First-principles data

crystal & space group & system & method & remark & result \\
\hline
monoclinic Re4S3Se3Te2 & Pm & - & PBE+D3(BJ) & - & ρ 9.398 g/cc; mean distance to the closest neighbouring atom 2.469 Å; cell parameter a 5.942 Å; lattice parameter b 3.137 Å; c-axis length 12.63 Å; lattice angle β of the conventional cell 90.19 degrees \\
orthorhombic PtPdSi2 & Pmn21 & +2% (010) biaxial strain, out-of-plane dimension fixed & DFT-r2SCAN & doubtful & strain energy 14.36 meV atom⁻¹ \\